Formula	Case	Theory	Remark	Result
the aqueous equilibrium [TeO(C2H4NO2)(OH)4]⁻ + C2H5NO2 ⇌ [TeO2(C2H4NO2)2(OH)]⁻ + 2 H2O	ligand, in any protonation state: glycinate	r2SCAN-D4/SMD//B3LYP-D4 with 12 explicit outer waters	not checked against measurements, and ωB97M-V/SMD's mean absolute error on binding constants is 2.5 log units	base-10 logarithm of the equilibrium constant at 25 °C -5.9
complexation reaction [ReO3(OH)(H2O)] + C4H6O6 ⇌ [ReO3(C4H5O6)(H2O)] + H2O in aqueous medium	ligand, in any protonation state: L-tartrate	r2SCAN-D4/SMD//B3LYP-D4 with 12 explicit outer waters	not checked against measurements, and ωB97M-V/SMD's mean absolute error on binding constants is 2.5 log units; a species may have a lower form	base-10 logarithm of the equilibrium constant at 25 °C 4.8
complexation reaction [Hf(OH)4(H2O)2] + C5H9NO2 ⇌ [Hf(C5H9NO2)(OH)4(H2O)] + H2O in aqueous medium	ligand, in any protonation state: L-prolinate	ωB97M-V/SMD//B3LYP-D4 with no outer waters	not checked against measurements, and ωB97M-V/SMD's mean absolute error on binding constants is 9.3 log units	base-10 logarithm of the equilibrium constant at 25 °C 3.1; standard molar Gibbs energy of reaction at 25 °C -17.7 kJ/mol
reaction of [TaO(OH)4(H2O)]⁻ with C9H7NO in water to give [TaO(C9H6NO)(OH)3]⁻ and 2 H2O	ligand, in any protonation state: 8-hydroxyquinolinate	PBE0-D3(BJ)/SMD//B3LYP-D4 with no outer waters	not checked against measurements, and ωB97M-V/SMD's mean absolute error on binding constants is 9.3 log units	base-10 logarithm of the equilibrium constant at 25 °C 7.7
the aqueous equilibrium [TiO(C2H4O2)(H2O)4]²⁺ + C2H4O2 ⇌ [TiO(C2H4O2)2(H2O)3]²⁺ + H2O	ligand, in any protonation state: acetate	LC-ωPBE-D3(BJ)/SMD//B3LYP-D4 with no outer waters	not checked against measurements, and ωB97M-V/SMD's mean absolute error on binding constants is 9.3 log units	base-10 logarithm of the equilibrium constant at 25 °C -3.0
complexation reaction [WO(OH)3(H2O)2] + C2H4O2 ⇌ [WO(C2H3O2)(OH)2(H2O)2] + H2O in aqueous medium	ligand, in any protonation state: acetate	r2SCAN-D4/SMD//B3LYP-D4 with 12 explicit outer waters	not checked against measurements, and ωB97M-V/SMD's mean absolute error on binding constants is 2.5 log units	base-10 logarithm of the equilibrium constant at 25 °C 2.0